Simulation summary

compound & space group & system & functional & remark & result \\
\hline
Sc2ZrAs2S2 & Pmmm, orthorhombic & - & GGA-PBE & - & DOS near EF (about ±0.2 eV) 0.394 states/eV per atom \\
Mo2NbN3 & P-3m1 & - & AM05 & - & DOS near EF (about ±0.2 eV) 0.638 states/eV per atom \\
Li2SeO & P63mc & - & GGA-PBEsol & - & DOS near EF (about ±0.2 eV) 0.245 states/eV per atom \\
ScTaGe4 & F222, orthorhombic & ε_[100] = +1.6%, uniaxial & vdW-DF-cx & - & DOS near EF (about ±0.2 eV) 0.349 states/eV per atom \\
HfWS4 & Cmmm, orthorhombic & under an applied pressure of 1 GPa & LAK & - & DOS near EF (about ±0.2 eV) 0.717 states/eV per atom \\
Cu3Au-type ZrIr3 & - & -0.5% equibiaxial strain in (001) & LDA & - & DOS near EF (about ±0.2 eV) 0.712 states/eV per atom; average Fermi velocity 5.041 10⁵ m/s \\
PtCoO2 & R-3m & -0.75% biaxial strain in the (11-20) plane & GGA-PBEsol & doubtful & DOS near EF (about ±0.2 eV) 0.146 states/eV per atom \\
NiPtCuAl & F-43m, cubic & - & r2SCAN+rVV10 & - & DOS near EF (about ±0.2 eV) 0.487 states/eV per atom; average Fermi velocity 6.598 10⁵ m/s \\